Formula & Case & Theory & Remark & Result \\
\hline
clean (0001) surface of cobalt & reaction MoO2Br2 → MoOBr2* + O*, 0.84 nm² cell & rev-vdW-DF2//r2SCAN+rVV10 & r2SCAN+rVV10 missed its lab check on barriers; from a constrained structure, not a true saddle & transition-state level, with the zero of energy at the separated reactants -1.94 eV \\
F at an interstitial site in amorphous In-Ga-Zn oxide (In:Ga:Zn = 1:1:2 at. ratio) & Fermi level at the conduction band minimum, against ½F2 & HISS & a learned potential made the glass; not checked against measurements & standard deviation of the site-dependent formation energy for the charge state q = -1 0.39 eV \\